Computed values

When NaInSe2 (space group R-3m) (-2.4% biaxial strain in the (0001) plane) is calculated with DFT-PBEsol, the bulk modulus B0 is 49 GPa.
When wurtzite cadmium(II) telluride is calculated with DFT-PBEsol, the bulk modulus B0 is 42 GPa. In experiments on CdTe (cubic ZnS type, F-43m), the bulk modulus is 42 GPa (mean cation polyhedral modulus, equals crystal's by symmetry).
When TiNi2Al (space group Fm-3m) is calculated with PET-OMAD-S (machine-learned potential), the bulk modulus B0 is 164 GPa.
We ran DFT-PBEsol on cubic BAs (space group F-43m) (-1.2% biaxial strain in the (001) plane) and found that its bulk modulus B0 is 152 GPa. In experiments on unstrained BAs (cubic, F-43m), the bulk modulus is 148 GPa.
When zirconium orthosilicate (ZrSiO4) (space group I41/amd) (under 20 GPa pressure) is calculated with DFT-PBEsol, the bulk modulus B0 is 310 GPa. Experimentally, ZrSiO4 (zircon, I41/amd) has a bulk modulus of 234 GPa (single crystal, 298 K, assumed K' of 4; data considered anomalous, high-pressure X-ray diffraction).
When purple plague (AuAl2) (space group Fm-3m) is calculated with PET-OMAD-S (machine-learned potential), the bulk modulus B0 is 102 GPa.
When Nb2TaVC4 (space group I-4m2) is calculated with DFT-r2SCAN, the bulk modulus B0 is 316 GPa.
We ran DFT-PBEsol on ZnO (space group F-43m) (at 9 GPa) and found that its bulk modulus B0 is 186 GPa. As measured, ZnO (wurtzite, P63mc) at ambient pressure has a bulk modulus of 142.4 GPa.